Computed values

ωB97M-V/SMD//B3LYP-D4 with no outer waters run on aqueous species Au(C2H5NO2)(OH)(H2O)2²⁺, square planar, singlet, ligand bound by 1 amine N, protonated at carboxyl O; ligand, in any protonation state: glycinate finished: Au–N(amine) Wiberg bond index = 0.51, Au–OH Wiberg bond index = 0.63, lowest Wiberg index between gold and an aqua ligand = 0.27, maximum Au–OH₂ Wiberg bond index = 0.29